Computed values

Formula	Symmetry	Case	Theory	Remark	Result
SnHfS3Se	P3m1, No. 156	substitutional Cl impurity at the S site (Cl_S) (site 2 of 3), substituted fraction x = 1/12	PBE+D3(BJ)	doubtful	cell spin magnetic moment 0.331 μ_B; maximum site-projected spin moment 0.048 μ_B
BiSbSeTe2	R3m, No. 160	substitutional Sn impurity at the Sb site (Sn_Sb), 14.3% Sn-doped, under +2.4% (0001) epitaxial strain	PBE+D3(BJ)	-	unit-cell parameter a 4.346 Å; cell parameter along the c axis 28.70 Å; average distance from the dopant site to its 6 nearest neighbors 3.033 Å; ΔV_atom/V_atom -0.085 %